Calculated properties

Fe2Co3Ni2, (100) film, about 8 Å thick (on the ordered crystal's own axes) by LDA => net spin moment 1.70 μ_B/atom
La₃Zn₂Al, (110) film, about 13 Å thick, with In for the outermost Al by r²SCAN => work function Φ 3.01 eV
delafossite PtCoO₂ by optB88-vdW => near-Fermi-level density of states (DOS, window half-width ≈ 0.4 eV) 0.260 states/eV per atom
InTeS (010) surface in Cmcm, 13.8 Å film by LDA => surface energy σ 0.73 J/m²